DFT results

reaction TeHI(g) + e⁻ → TeI(g) + H⁻(g) / ωB97M-V//ωB97X-D3(BJ) (remark: not checked against measurements) / thermodynamic threshold energy at 0 K: 1.74 eV
4H-silicon carbide, Si–B defect pair (SiC–BC), polytype 4H, defect charge +1, local symmetry C1 / RPBE at r2SCAN's lattice / average distance between the defect B atom and 3 neighboring Si atoms: 1.940 Å
the gas-phase ion-pair formation e⁻ + ZrF(OH)2 → ZrF(OH)⁺ + OH⁻ + e⁻ / CCSD(T)//ωB97X-D3(BJ) (remark: not checked against measurements) / thermodynamic threshold energy at 0 K: 10.71 eV
t-phase (P42/nmc) HfO2 with Al and Si dopants on 6.25% and 3.12% of the cation sites and compensating vacancies on 1.56% of the O sublattice, relaxed lattice parameters and positions (zero stress), one Hf29Al2SiO63 SQS, no configurational averaging / HSE06 on r2SCAN+rVV10 geometries (remark: the same calculation in r2SCAN+rVV10 missed its lab check; the tetragonal cell is distorted, and is tetragonal only on average) / energy relative to the polar orthorhombic Pca2_1 phase: -34.8 meV per formula unit